Calculated properties

PbSn$_{2}$GeTe$_{4}$ (space group Pm); r2SCAN+rVV10; computed bandgap energy 0.31 eV
AgNiCoO$_{4}$ (space group Pbcm); hybrid DFT (HSE06); computed bandgap energy 1.87 eV
Cs$_{2}$ZnAlAs$_{2}$I (space group I$\bar{4}$m2); hybrid DFT (HSE06); computed bandgap energy 1.01 eV
LiBe$_{2}$AlS$_{4}$ (space group Pc); evGW0; computed bandgap energy 5.89 eV